First-principles data

According to r²SCAN+rVV10, the band of the N-H stretch of hydrogen-bonded NH bonded to two Si (the higher in wavenumber of 2 such; one mode per cell) at the reacting site after the step N-H* + SiH2I2 → N-SiH2I* + HI on β-Si3N4(0001) surface terminated with 6.0 NH2 and 6.0 NH per nm² (1.5 nm² supercell) (remark: such values missed their lab check in r2SCAN+rVV10; the product may have lower forms) has a harmonic wavenumber of 3314 cm-1 and a harmonic wavenumber with D in place of H of 2421 cm-1.

At the LAK on r²SCAN geometries level, a Zn atom (bonded to 3 O; to 4 O without the defect; 1.70 Å from the defect) at an O vacancy (charge 0; the missing O was bonded to 2 Ga and 1 Zn; nearest metals Ga at 1.4 Å, Ga at 1.6 Å, Zn at 1.7 Å, Zn at 3.3 Å and Zn at 3.4 Å) in amorphous Ga-Zn oxide (Ga:Zn = 1:5) (remark: such values missed their lab check; a learned potential made the glass) shows a quadrupole coupling C_Q of ⁶⁷Zn of 20.9 MHz.

According to transition-state theory on optB88-vdW//r²SCAN+rVV10, the reaction C2H5S* + H* → EtSH at a full inhibitor layer of ethanethiol (bound by EtSH + OH* → C2H5S* + H2O; 3.3 per nm²) on amorphous HfO2 with 6.7 OH per nm² (1.19 nm² cell) (remark: r2SCAN+rVV10 missed its lab check on layers' densities and losses; one patch of a glass that a learned potential made; the reference surface relaxed to a lower form) has a Arrhenius activation energy of the forward reaction (250 °C) of 0.63 eV, a log10 of the rate constant of the forward reaction in s⁻¹ (250 °C) of 6.5, a log10 of the reverse rate constant in s⁻¹ (250 °C) of 12.4, a Arrhenius activation energy of desorption of the gaseous product (250 °C) of 1.44 eV and a log10 of the rate constant of desorption of the gaseous product in s⁻¹ (250 °C) of 3.4.

At the r²SCAN ΔSCF on r²SCAN+rVV10 geometries level, a surface Sn atom (bonded to F and 5 O; 1.9 Å below the surface's top heavy atom; one of 6 alike) of fluorinated (110)-oriented rutile SnO2 with surface F densities of 4.7 nm⁻² (terminal) and 4.7 nm⁻² (bridging) (remark: its lab check passed, but had no case like this) shows a core-level Sn 3d5/2 binding-energy shift (relative to the substrate's own line) of -0.10 eV, an initial-state part of the Sn 3d5/2 shift (relative to the substrate's own line) of -0.41 eV and a final-state (screening) part of the Sn 3d5/2 shift (relative to the substrate's own line) of 0.31 eV.

At the LAK on r²SCAN geometries level, an O atom (bonded to 3 Ga; 3.91 Å from the defect) at an O vacancy (charge 0; the missing O was bonded to 3 Ga; nearest metals Ga at 1.6 Å, Ga at 1.6 Å, Ga at 2.3 Å, Ga at 3.3 Å and Ga at 3.7 Å) in amorphous Ga-Zn oxide (Ga:Zn = 5:1) (remark: such values missed their lab check; a learned potential made the glass) shows a quadrupole coupling C_Q of ¹⁷O of 5.04 MHz.

At the r²SCAN+rVV10 level, wurtzite Al0.67Sc0.33N with La on 16.7% of the cation sites ((0001) film at +1% biaxial strain, one quasi-random Al24Sc16La8N48 cell, lowest unconstrained path found for polarization reversal in 48 formula units) shows a volume per cation site (at the transition state) of 26.60 Å³, a c/a ratio (at the transition state) of 1.495 and a calculated band gap (at the transition state) of 2.6 eV.

At the r²SCAN level, an O atom (neighbours Ga at 1.83 Å (which has 3 O), Ga at 1.91 Å (4 O), In at 2.17 Å (5 O); 3.24 Å from the defect) at an O vacancy (charge +1; the missing O was bonded to 1 In and 1 Ga; nearest metals Ga at 1.9 Å, In at 1.9 Å, In at 3.2 Å, Zn at 3.5 Å and Zn at 3.9 Å) in InGaZnO4 in a low-density amorphous state at 4.75 g/cm³ (remark: not checked against measurements; a learned potential made the glass; this form is never the stable one in HSE06) shows an isotropic ¹⁷O hyperfine coupling of -41.7 MHz, a principal ¹⁷O hyperfine value (smallest in size) of -30.0 MHz, a principal ¹⁷O hyperfine value (middle in size) of -30.7 MHz and a principal ¹⁷O hyperfine value (largest in size) of -64.3 MHz.

According to CCSD(T)//ωB97X-D3(BJ), H⁻ formation from gaseous Rh(O)H by electron-induced ion-pair dissociation, leaving RhO⁺ (remark: not checked against measurements; some of this molecule's thresholds have a large triples correction) has a thermochemical threshold energy at 0 K of 10.52 eV.

According to CCSD(T)//ωB97X-D3(BJ), the gas-phase dissociative electron attachment e⁻ + GaMe2(OEt) → GaMe2 + OEt⁻ (remark: not checked against measurements) has a thermochemical threshold energy at 0 K of 2.57 eV.

At the transition-state theory with Eckart tunneling on PW6B95-D3(BJ)//ωB97X-D3(BJ) level, the gas-phase reaction MoOF4 + HOSiH2OSiH2OH → Mo(OSiH2OSiH2OH)(OH)F4 (path: proton relay through the neighboring OH; second reactant: a molecular model of a pair of neighbouring silanols; surface modeled: silica) (remark: not checked against measurements; the direct proton transfer may be lower) shows a log10 of the rate constant in cm³ molecule⁻¹ s⁻¹ (100 °C, high-pressure limit) of -23.6, a log10 of the rate constant in cm³ molecule⁻¹ s⁻¹ (200 °C, high-pressure limit) of -22.1, a log10 of the rate constant in cm³ molecule⁻¹ s⁻¹ (300 °C, high-pressure limit) of -21.1 and a log10 of the rate constant in cm³ molecule⁻¹ s⁻¹ (400 °C, high-pressure limit) of -20.4.

According to r²SCAN, InGaZnO4 in the R3m structure with 25% Sb occupancy of the In positions (dopant density 3.1×10²¹ cm⁻³) (host crystal with unmixed Ga and Zn layers at its undoped r2SCAN lattice constants, regularly spaced neutral dopants, without spin-orbit effects) (remark: not checked against measurements) has a mean energy of the Sb p level in the conduction band (above the valence band edge) of 5.41 eV, a bottom of the Sb p level in the conduction band (above the valence band edge) of 4.30 eV, a top of the Sb p level in the conduction band (above the valence band edge) of 6.30 eV, a filling of the Sb p level in the conduction band of 0.0 % and a share on Sb of the Sb p level in the conduction band of 36 %.

At the RPBE on rescaled rev-vdW-DF2 geometries level, Ni substituting for one Si atom at a depth of 2.5 Å in Si-terminated tetragonal WSi2(112) (remark: the same calculation in rev-vdW-DF2 missed its lab check on pure metals; metastable, as a structure with a displaced host atom lies lower) shows a substitution energy (Ni taken from ferromagnetic solid Ni, Si returned to solid Si) of 0.90 eV and a segregation energy (from the like site 4.4 Å deep, negative if this site is favored) of -0.50 eV.